| Formula | Case | Method | Remark | Bader charge of Hf (ground state) [e] | Bader charge of Hf (with the core hole, counting its charge) [e] |
|---|---|---|---|---|---|
| hydroxyl-covered monoclinic HfO2(-111) with OH densities of 2.3 nm⁻² (terminal) and 2.3 nm⁻² (bridging) | surface Hf atom (bonded to 6 O, and to O of the adsorbate; 1.6 Å below the adsorbate-free surface's top heavy atom) beside the adsorbed product of the step O-Hf(NEtMe)3* + H2O → O-Hf(NEtMe)2(OH)* + HNEtMe (earlier: Hf(NEtMe)4 binds at O-H and loses NEtMe as HNEtMe), coverage 0.76 per nm² | r2SCAN on r2SCAN+rVV10 geometries | the product may have lower forms | 2.67 | 2.83 |